According to SCAN, NaVSi2O6 (C2/c, no. 15) has a spin moment of V of 1.50 μB. According to DFT-HSE06, LaVI5O16 (P2_1/c, no. 14) has a spin moment of V of 0.71 μB. At the DFT-HSE06 level, MoPt2-type VPt2 (Immm, no. 71) shows a spin moment of V of 1.63 μB. At the r2SCANh level, Pb2(VO)3(SeO3)5 (Pnma, no. 62) shows a spin moment of V of 0.72 μB.